Calculated properties

- bare bixbyite Y2O3(111), C atom (in C2H5S; bonded to 3 H and C) of reacted EtSH (split into C2H5S (on Y) and H (on O)), coverage 0.52 per nm²: PBEsol ΔSCF on r2SCAN+rVV10 geometries (remark: its lab check passed, but had no case like this; other products may be lower) core-level C 1s binding energy (from the vacuum level of the adsorbate-free surface, calibrated to one measured line) 289.75 eV
- hexagonal NbN (niobium nitride) (space group P-6m2), O(i) diffusion: r2SCAN+rVV10 on rescaled r2SCAN geometries (remark: not checked against measurements; a lower path may have been missed) migration barrier for diffusion along [001] (without zero-point energy) 3.39 eV, migration barrier for diffusion along [001] (with zero-point energy from r2SCAN) 3.35 eV
- amorphous HfOF2, reaction Hf(NH3)* + 4 F* → Hf vacancy + HfF4(NH3)(g) at a top Hf atom (originally bonded to 6 F), 1.39 nm² cell: rev-vdW-DF2//r2SCAN+rVV10 (remark: not checked against measurements; a state may be metastable; one site of one small amorphous model) desorption energy of the etch product 2.54 eV
- the reaction Al(CH3)3* → Al(CH3)2* + CH3* on Al/Ni-terminated NiAl(110) precovered with 2.4 acac per nm², 1.64 nm² cell, acac: acetylacetonate: RPBE//rev-vdW-DF2 reverse activation barrier from the separately adsorbed products 0.93 eV
- orthorhombic IrSi (iridium monosilicide) (space group Pnma), Br(i) diffusion, Br substitutional on a Si site by kick-out in the ground state, highest saddle of [010] migration, Br coordinated by 4 Si + 4 Ir, host Si atoms off their lattice sites: r2SCAN (remark: rough, from a coarse k-mesh) relaxation volume 26.7 Å³
- Si(001)-supported HfO2/SiO2 containing La dopants, O atom (bonded to 2 Si at 1.64 to 1.65 Å with an angle of 144°; 2.0 Å from the defect's centre; 0.1 Å into the Si from the Si/SiO2 interface at the channel's upper face) at a Si dangling bond (backed by two Si and one O) with added F (charge 0; 0.1 Å into the amorphous SiO2 from the Si/SiO2 interface at the channel's upper face) in a stack: HSE06 (remark: one small model of the interface) intrinsic-atomic-orbital (IAO) charge of O (ground state) -0.89 e
- (001) face of silicon (2×1 structure, rest of the surface covered with H), band of the Ge-H stretch of GeH2 bonded to two Si (the lower in wavenumber of 2 such; one mode per cell) at the reacting site before the step Cl* + H* → HCl(g) (with one atom from each of two neighbouring top atoms that aren't dimerised (GeH-Cl and GeH-H); each site atom also has an outer H), slab model with a cell area of 2.4 nm²: rev-vdW-DF2 (remark: not checked against measurements) infrared intensity (per cell, field normal to the surface) 4.3 km/mol
- clean β-Ga2O3 (010) surface, ordered monolayer of the phosphonic acid C4H11O3P (R-PO(OH)2 → RPO3H* + H*, R = butyl, H* on a surface anion), surface density 2.91 molecules per nm², 2 in each cell: rev-vdW-DF2 (remark: this kind of calculation missed its lab check; protons moved, so the layer isn't quite the equation's product; includes a rearrangement of the surface) monolayer thickness (from the uncoated surface's top atom to the molecules', not counting H) 5.2 Å
- H + Ti(CH3)Cl3 → H2 + Ti(CH2)Cl3 (abstraction, gas phase): ωB97X-D3(BJ) activation entropy at 298 K and 1 bar (from separated reactants, doublet path) -86.4 J/(mol K), zero-point contribution to the activation enthalpy (from separated reactants, doublet path) -6.6 kJ/mol
- zinc-blende gallium arsenide (space group F-43m), complex of substitutional S on the As site and substitutional O on the As site, charge +1, spin 1/2, about Cs symmetry, nucleus: As with 4 Ga at 2.45 to 2.47 Å, 10.12 Å from the atom with the most spin: HSE06 (remark: this charge is never the stable one; the isotropic part lacks core polarization; in a test radical the isotropic part was over 25% off the all-electron value) principal ⁷⁵As hyperfine value (smallest in size) 4.54 MHz, principal ⁷⁵As hyperfine value (middle in size) 4.59 MHz, principal ⁷⁵As hyperfine value (largest in size) 8.93 MHz
- Ir(CH2CHCHCH2)Cp → O2 → H2 thermal ALD of Ir on Ir(211), doses: 10 Pa for 2 s then 100 Pa for 10 s then 100 Pa for 10 s, with 5 s purges: a mean-field microkinetic model on RPBE//rev-vdW-DF2 (worse than guessing on published processes) (remark: this model missed its lab check; every site acts as a step edge in the model; the precursor already loosens a ligand as it lands; the model has no sink for the precursor's carbon, so any that stays limits growth; the window has gaps) lowest temperature of the ALD window (scanned from 50 to 400 °C) 50 °C
- substitutional S replacing one Si atom at a depth of 5.1 Å beneath the Si-terminated C49-TiSi2(021) surface, axis setting a < c < b: rev-vdW-DF2 (remark: this method missed its lab check on pure metals; the real surface would probably be partly covered by its own adatoms) substitution energy (S taken from gaseous H2S minus H2, Si returned to solid Si) 0.30 eV
- N on Si's site near the interface of SiO2 on Si(001) (model 3), 3.9 Å deep in Si, measured from interface 1: HSE06 (remark: one site in one model; shallow levels aren't counted) stable charge with the Fermi level at the VBM of Si 0.00 e, stable charge with the Fermi level at the CBM of Si -1 e
- sinoite (disilicon dinitride oxide), substitutional Bi on the Si site, most stable configuration of each charge state: DD-r2SCAN (remark: the supercell may bias an open shell's anisotropy; not checked against measurements) lowest principal value of the elastic dipole (positive if it expands the crystal) (charge 0) 6.5 eV, middle principal value of the elastic dipole (positive if it expands the crystal) (charge 0) 10.1 eV, highest principal value of the elastic dipole (positive if it expands the crystal) (charge 0) 22.6 eV
- cation–anion codoped Pca2₁ HfO2 (Sc on 6.25% of cation sites, H on 3.12% of anion sites), stress-free, one Hf30Sc2O62H2 SQS, monodomain, 1 = long axis, 3 = polarization direction with fluorite as the nonpolar reference: PBEsol (remark: not checked against measurements) piezoelectric constant d33 -1.7 pm/V, piezoelectric constant d31 -2.5 pm/V, piezoelectric constant d32 -2.0 pm/V, piezoelectric constant d15 -2.5 pm/V, piezoelectric constant d24 6.9 pm/V, piezoelectric constant d33,f of a clamped film (along c) -3.15 pm/V
- gas-phase ligand-exchange reaction Hf(CH3O)4 + GeH4 → HfH(CH3O)3 + GeH3OCH3: CCSD(T)//ωB97X-D3(BJ) (remark: not checked against measurements) reaction enthalpy at 298 K 142.3 kJ/mol